First-principles data

HSE06 gives a Mo-for-Al substitution (Mo_{Al}) in cubic GaAl3P4 [P-43m] (alloy with an ordered atomic arrangement) a shortest Mo–P bond length, q = +1 of 2.37 Å, a Mo off-site displacement, q = +1 of 0.01 Å, a shortest Mo–P bond length, q = 0 of 2.37 Å, a Mo off-site displacement, q = 0 of 0.00 Å, a shortest Mo–P bond length, q = -1 of 2.36 Å and a Mo off-site displacement, q = -1 of 0.01 Å.

scalar-relativistic r2SCAN predicts that an isolated pair of neutral B and Os atoms (lowest electronic state found, spin-unrestricted) has a ⟨S²⟩ value at R = 0.2 Å of 0.75, a ⟨S²⟩ value at R = 0.25 Å of 0.75, a ⟨S²⟩ value at R = 0.3 Å of 0.75, a ⟨S²⟩ value at R = 0.35 Å of 0.75, a ⟨S²⟩ value at R = 0.4 Å of 0.75 and a ⟨S²⟩ value at R = 0.45 Å of 0.75.

r²SCAN gives a W-for-In substitution neighboring the H interstitial (W_{In}–H_{i}) in monoclinic InGaZnO4 [P2/m] (ordered cation arrangement, at the In site with 6 O nearest neighbours, mean distance 2.19 Å, net magnetization 1 μB in charge state +3 and 2 μB in charge state +2) (remark: the pair isn't bound at some charges) an offset ΔQ of the potential energy curve minima for charge states +3 and +2 of 1.82 amu^½ Å and a maximum displacement of any atom between the q = +3 and q = +2 geometries of 0.09 Å.

r2SCAN+rVV10//rev-vdW-DF2 predicts that a cyclo[CH2CH2CHCHCH] adsorbate on Al-terminated CuAl2(001) in the θ phase (remark: the same calculation in rev-vdW-DF2 missed its lab check) has a ΔE_form (ref. CH4(g) and H2(g)) of 4.56 eV.

r2SCAN+rVV10 gives the etch step (*Si)SiBr3 + HBr(g) → *SiH + SiBr4(g) (HBr breaking the last Si-Si back bond; once the site has reacted with 2 HBr) on hydrogen-passivated Si(100)-2×1 surface with one hydrogen atom on each dimer atom (A_cell = 1.18 nm²) (remark: its k-points omit Γ, so the gap may be too wide) a highest occupied orbital energy of the initial slab on the absolute vacuum scale of -5.54 eV and an energy of the lowest unoccupied state of the initial slab, referenced to vacuum of -3.74 eV.

r²SCAN predicts that an unsupported (100) film with a thickness of 1.15 nm, made of cubic ZrN [Fm-3m] (5-layer slab) has a N(E_F) of 0.327 states/(eV atom).

transition-state theory on optB88-vdW//r2SCAN+rVV10 gives the reaction C5H13O2Si* → C3H7* + C2H6O2Si* at a full inhibitor layer of trimethoxy(propyl)silane (bound by Si(nPr)(OMe)3 → SiC5H13O2* + CH2O* + ½ H2; 2.0 per nm²) on bare molybdenum(110) (in-plane cell area 1.54 nm²) (remark: r2SCAN+rVV10 missed its lab check on layers' densities and losses; a higher saddle may lie on the way) an Arrhenius parameter E_a for the forward rate constant at 250 °C of 0.92 eV, a log10 of the forward reaction rate constant in s⁻¹, T = 250 °C of 4.3 and a log10 of forward reaction events per site per second at 250 °C, disregarding the reverse reaction of 4.3.

RPBE+D4 gives interstitial C at the coincidence interface of tetragonal MoSi2(110) with two sheets of graphene (one solute in every 0.71 nm², 4:13 surface cells coincident, 13.9° twist, graphene lattice strained by 2.1% and 1.8%) (remark: the same calculation in r2SCAN missed its lab check; an idealized interface, with no sites tried inside the graphene) a Rice-Wang strengthening energy per solute atom (positive = strengthening, negative = embrittling), solute remaining on the MoSi2 surface of -0.30 eV.

r2SCAN+rVV10 predicts that cation-codoped polar orthorhombic Hf0.5Zr0.5O2 containing Ca (6.25% of cation sites) and W (6.25% of cation sites) (cell and ions relaxed to zero stress, single Hf14Zr14Ca2W2O64 SQS cell) has a density (ρ) of 8.098 g/cm3 and an effective frequency of the polar phonons of 298 cm⁻¹.

HSE06 on r2SCAN+rVV10 geometries gives zincblende Al0.75Sc0.25N with 8.33% of the cations replaced by Hf and 8.33% of the anions by C (cell and ions relaxed to zero stress, single Al32Sc12Hf4C4N44 SQS cell) (remark: not checked against measurements) an energy relative to the wurtzite-type (B4) structure of 141.5 meV per formula unit.

r2SCAN+rVV10 gives the (010) surface of antipolar orthorhombic (Pbca) ZrO2 (long axis a, with water at a chemical potential of -1.5 eV from a free molecule's energy at 0 K, lowest termination found) (remark: not checked against measurements) a water coverage of 3.9 H2O per nm².

LAK ΔSCF on r2SCAN geometries predicts that an O atom (neighbours Ga at 1.87 Å (which has 4 O), Ga at 1.89 Å (5 O), Ga at 2.07 Å (6 O), Ga at 2.32 Å (5 O)) in amorphous Ga2O3 (undefected host, quenched structure no. 4) (remark: not checked against measurements; a learned potential made the glass) has an O 1s chemical shift in binding energy, referenced to the average of all O sites in the defect-free film of -0.02 eV.

scalar-relativistic r2SCAN gives an isolated neutral K–Pd atom pair (lowest-energy electronic solution found, interaction potential in units of the bare nucleus–nucleus Coulomb energy) (remark: not checked against measurements) a V(r)/[Z₁Z₂e²/(4πε₀r)] at a separation of 2 Å of -6.5e-05 and a V(r)/[Z₁Z₂e²/(4πε₀r)] at a separation of 2.2 Å of -0.000194.

PBEsol on rescaled r2SCAN geometries gives one hydrogen atom captured by a single vacancy in cubic Au [Fm-3m] (H in 3-fold Au coordination) a ZPE-uncorrected E_bind(H_i–vacancy) with attraction taken as positive of 0.36 eV and a H–vacancy binding energy (relative to interstitial H, positive for attraction, with r2SCAN ZPE correction) of 0.34 eV.

r2SCAN+rVV10 gives interstitial C at the coincidence interface of C54 TiSi2(001) with two sheets of graphene (most stable interstitial site, one solute atom per 0.59 nm², matched at 1:4 surface cells, rotated by 0.1°, graphene strained by -2.8% and -3.4%, with a the shortest axis and c the longest) (remark: not checked against measurements; an idealized interface, with no sites tried inside the graphene) a segregation energy, E_seg, with the solute at an interstitial site in bulk TiSi2 as reference (negative for attraction) of -1.57 eV.

r²SCAN gives the CsCl-type RuAl(110) / 4 atomic planes of bcc Mo(110) / CsCl-type RuAl(110) junction (stacking listed from the bottom, 2:4:2 coincidence supercell, up to 3.5% strain, close-packed rows aligned) (remark: an idealized interface) a net Bader charge on the lower RuAl per unit interface area of -0.6 e/nm², a net charge per unit area of the Mo from Bader analysis of 1.3 e/nm² and a Q_Bader/A of the upper RuAl of -0.6 e/nm².